| Crystal | Case | Theory | Remark | Result |
|---|---|---|---|---|
| subsurface interstitial O under the Ni-terminated δ-Ni2Si(100) surface | axes b < a < c, the most weakly bound atom of an adsorbed layer of 5.7 O atoms/nm² (3 per cell), with the others left on the surface, most stable site up to 2.15 Å deep | rev-vdW-DF2 | this method missed its lab check on pure metals; reference state: metastable, as a structure with a displaced host atom lies lower | energy with respect to surface-adsorbed O 1.19 eV |
| (101)-oriented α-cristobalite SiO2 with a single-silanol surface concentration of 4.9 × 10¹⁴ cm⁻² | C atom (in C10H26HfN3; bonded to 2 H, N and C; one of 5 alike) of the adsorbed product of the step O-Hf(NEt2)3* → O-Hf(NHEt)(NEt2)2* + CH2=CH2 (earlier: Hf(NEt2)4 binds at O-H and loses NEt2 as HNEt2), areal coverage of 0.61 per square nanometer | HSE06 ΔSCF on r²SCAN+rVV10 geometries | its lab check passed, but had no case like this; the product may have lower forms | C 1s core-electron binding energy (CEBE) from the adsorbate-free substrate's vacuum level on a scale anchored to one measured line 290.77 eV |